r²SCAN run on NbW2 in Fmmm finished: computed band gap = 0.0 eV
GW (G₀W₀@PBE) run on cubic LaAlO3 in Pm-3m, biaxial ε∥ = -1.5%, (001) plane finished: computed band gap = 4.5 eV [experiment: unstrained LaAlO3 (perovskite): band gap = 5.6 eV (d-state bandgap)]
LAK run on InAl2N3 in Cc, biaxial ε∥ = -0.75%, (010) plane finished: computed band gap = 2.9 eV
DFT-LDA run on rutile HfO2 in P4_2/mnm, biaxial ε∥ = +0.8%, (001) plane finished: computed band gap = 3.9 eV [experiment: unstrained HfO2 (phase not stated): band gap = 5.5 eV (bulk)]
r²SCAN run on Fe3CoNi2 in C2/m finished: computed band gap = 0.0 eV
GGA-PBE run on TiRu2IrO8 in P2/m, +1.6% uniaxial strain parallel to [100] finished: computed band gap = 0.0 eV
HSE06@PBE run on Ba2HfPbO6 in P4/mmm, (001) in-plane biaxial strain of +1.5%, no out-of-plane cell relaxation (remark: doubtful: the step to a band edge, which was taken from another method's bands, may not hold here) finished: computed band gap = 1.7 eV
HSE06@PBE run on GeSi2O6 in C222, biaxial ε∥ = -0.8%, (010) plane finished: computed band gap = 6.4 eV
PBE0@PBE run on rock-salt SrO in Fm-3m finished: computed band gap = 5.8 eV [experiment: band gap = 5.77 eV]
r²SCAN run on ordered WGe0.5Si1.5 in P2/m, +3.38% [001]/[010] shear strain finished: computed band gap = 0.0 eV
HSE06@PBE run on hexagonal GeSb4Te7 in P-3m1 (remark: doubtful: the step to a band edge, which was taken from another method's bands, may not hold here) finished: computed band gap = 0.3 eV [experiment: GeSb4Te7 (amorphous): optical gap = 0.5 eV (film, optical transmission)]
PBE+D3(BJ) run on W4S5Se3 in Pm, Pm order with 54% unlike pairs finished: computed band gap = 0.8 eV
AM05 run on IrPtCo2Cu2 in P3m1, +1.5% uniaxial strain along [0001] finished: computed band gap = 0.0 eV
DFT-LDA run on In2PSb in R3m, at 8 GPa finished: computed band gap = 0.0 eV
HSE06@PBE run on InAl2P3 in I-4m2 finished: computed band gap = 2.2 eV
LAK run on Hf3TiO8 in Pmm2 finished: computed band gap = 3.1 eV
PBE+D3(BJ) run on LiTi3S6 in P-3m1, biaxial ε∥ = +1%, (0001) plane finished: computed band gap = 0.0 eV
PBEsol+D3(BJ) run on ordered Mg0.5Zn0.5O in Pmc2_1 finished: computed band gap = 2.0 eV [experiment: Mg0.5Zn0.5O (alloy): band gap = 4.5 eV (film, metastable solid solution)]
r²SCAN run on Ga4N2PAs in P3m1, +0.75% uniaxial strain parallel to [0001] finished: computed band gap = 0.0 eV
r²SCAN run on CdSnN2 in P3m1, at p = 3 GPa finished: computed band gap = 0.0 eV
HSE run on Pb6SnS7 in R-3 finished: computed band gap = 0.5 eV
revPBE run on AuNaTe4 in P2/c, at p = 8 GPa (remark: doubtful: the gap is so narrow that the bands may be crossed or inverted) finished: computed band gap = 0.0 eV
HSE06@PBE run on InGaAlN3 in Cmc2_1, biaxial ε∥ = +0.5%, (010) plane finished: computed band gap = 2.6 eV
RPBE run on SnGeSiN4 in I2_12_12_1 finished: computed band gap = 1.7 eV
GGA-PBEsol run on MoSe2, 2D sheet finished: computed band gap = 1.6 eV
GGA-PBE run on TiMoN2 in P-6, +2% uniaxial strain parallel to [11-20] finished: computed band gap = 0.0 eV
HSE run on InB2N3, 2D sheet, uniaxial strain of +3% in the sheet plane, transverse to the shortest primitive vector, no Poisson relaxation finished: computed band gap = 4.3 eV
PBE+D3(BJ) run on TaW2MoS8 in Pmm2, +1.6% uniaxial strain parallel to [100] finished: computed band gap = 0.0 eV
revTPSS run on Sn2GeSiO8 in Pm, (001) in-plane biaxial strain of +1.5%, no out-of-plane cell relaxation finished: computed band gap = 1.3 eV
HSE run on WS2, 2D sheet finished: computed band gap = 2.5 eV
HSE run on wurtzite CdO in P6_3mc finished: computed band gap = 1.1 eV [experiment: CdO (rock-salt, Fm-3m): band gap = 0.8 eV (298 K, indirect)]
GGA-PBE run on ordered Hf0.25Zr0.75O2 in C222 finished: computed band gap = 4.0 eV